{"formula": "HfTi₃C₂As₂", "sg": "P3m1, #156", "case": "(112̄0) face, 4.8 Å film", "xc": "PBEsol", "work function Φ [eV]": 4.0}
{"formula": "Au₂Ag₃", "sg": "Immm, #71", "case": "(001) face, 14.3 Å film", "xc": "PBEsol", "remark": "doubtful", "work function Φ [eV]": 4.3}